Calculated properties

When the (100) surface of BaSr2SnO (space group P4/mmm) (ending in half a plane of BaSrO over SrSn) is calculated with r²SCAN+rVV10, the outer atoms move out from slab middle (Ba) is -0.03 Å, the outer atoms move out from slab middle (Sr) is -0.36 Å and the outer atoms move out from slab middle (O) is -0.26 Å.

We ran DFT-r2SCAN on Heusler CrFe2Si(110) surface (top layer CrFe2Si, then CrFe2Si) and found that its outer atoms move out from slab middle (Fe) is 0.09 Å, its outer atoms move out from slab middle (Si) is -0.05 Å and its outer atoms move out from slab middle (Cr) is 0.05 Å.

When the (10-1) surface of Lu2SiO5 (space group P21/c) (ending in O over O, O and Lu) is calculated with DFT-r2SCAN, the outer atoms move out from slab middle (O) is -0.10 Å.

When F5RhZn(110) surface (space group C2/c) (top layer Zn, then F) is calculated with DFT-r2SCAN, the outer atoms move out from slab middle (Zn) is -1.49 Å.

When RhSiTi(100) surface (space group Pnma) (top layer Ti, then Rh) is calculated with DFT-r2SCAN, the outer atoms move out from slab middle (Ti) is -0.42 Å.

We ran DFT-r2SCAN on the (100) surface of SrCo2GeN (space group Cmcm) (ending in SrCo2GeN over SrCo2GeN) and found that its outer atoms move out from slab middle (Sr) is 0.07 Å, its outer atoms move out from slab middle (Co) is -0.20 Å, its outer atoms move out from slab middle (Ge) is -0.01 Å and its outer atoms move out from slab middle (N) is -0.07 Å.

When zinc-blende Ge0.5Si0.5(110) surface (space group F-43m) (top layer GeSi, then GeSi) is calculated with DFT-r2SCAN, the outer atoms move out from slab middle (Ge) is 0.27 Å and the outer atoms move out from slab middle (Si) is -0.50 Å.

When Ca4Pd4Si3(001) surface (space group C2/c) (top layer Pd, then Si) is calculated with DFT-r2SCAN, the outer atoms move out from slab middle (Pd) is -1.85 Å.

We ran DFT-r2SCAN on the (110) surface of rock-salt CaS (space group Fm-3m) (ending in CaS over CaS) and found that its outer atoms move out from slab middle (Ca) is -0.18 Å and its outer atoms move out from slab middle (S) is 0.00 Å.

We ran DFT-r2SCAN on BLa2Rh6(111) surface (space group Fm-3m) (top layer LaRh3, then B) and found that its outer atoms move out from slab middle (La) is 0.24 Å and its outer atoms move out from slab middle (Rh) is -0.13 Å.

When the (10-11) surface of BaCaAg2As2 (space group P-3m1) (ending in half a plane of Ca over Ag) is calculated with r²SCAN+rVV10, the outer atoms move out from slab middle (Ca) is -0.54 Å.

When C3Gd2Mo2(001) surface (space group C2/m) (top layer Mo, then C) is calculated with DFT-r2SCAN, the outer atoms move out from slab middle (Mo) is -0.13 Å.